First-principles data

When near-interfacial V_O in an amorphous La2O3/SiO2 bilayer, both layers amorphous (4.1 Å into a-La2O3 from interface 1, 4 La neighbors, E_F = E_VBM(a-La2O3), O2 molecule reference) is calculated with r2SCAN (remark: one site in one model; a nearby site is lower; a lower state of another sort isn't counted; a lower structure may be missing; not checked against measurements), the formation energy, charge state +2 is 0.42 eV.
When SiH3SiH2_ad on the CoSi(100) facet terminated by both Co and Si and already bearing CH2CHCH2 at a surface density of 3.4 nm⁻² (in-plane cell area 1.17 nm²) is calculated with optB88-vdW//rev-vdW-DF2 (remark: the same calculation in rev-vdW-DF2 missed its lab check on clean surfaces; the layer rearranges into a higher form than its reference, and a lower one may exist), the formation energy w.r.t. SiH4(g) + H2(g) is -1.17 eV and the change in adsorption energy relative to the clean surface (positive = weaker binding) is 0.95 eV.